| compound | symmetry | case | method | remark | conduction band minimum below the vacuum level [eV] |
|---|---|---|---|---|---|
| BaSr2AlO4F | I4/mcm | (112) surface, ending in half a plane of Ba2Sr2O2 over 2 O, from the bulk band edges | HSE | - | -2.57 |
| Cs3CoBr5 | I4/mcm | (110)-oriented surface, Cs2Br2-terminated, with Cs beneath, from the bulk band edges | r2SCAN+U+rVV10 | - | 3.02 |
| Co2(TeO3)F2 | Pnma | (010)-oriented surface, terminated by half a plane of TeO, with O beneath, from the bulk band edges | r2SCAN+U | - | 2.27 |
| InO | I4/mmm | (100)-oriented surface, InO-terminated, with InO beneath, from the bulk band edges | HSE | - | 3.60 |
| CsKMo3O10 | P-1 | (010)-oriented surface, K-terminated, with O beneath, from the bulk band edges | HSE | - | 2.41 |
| Dy4B4O11F2 | C2/c | (20-1)-oriented surface, terminated by BO (out of BOF), with F (out of BOF), O, O, O, B, DyO, Dy2O, DyO, B, O, O, O, BOF, BOF and O beneath, from the bulk band edges | r²SCAN | 4f levels left out | 0.96 |
| CaBi2PdO6 | R3 | (10-14)-oriented surface, O-terminated, with 2 O beneath, from the bulk band edges | r²SCAN | - | 3.00 |
| Te3SeO8 | P-1 | (101)-oriented surface, Te-terminated, with O beneath, from the bulk band edges | HSE | - | 2.63 |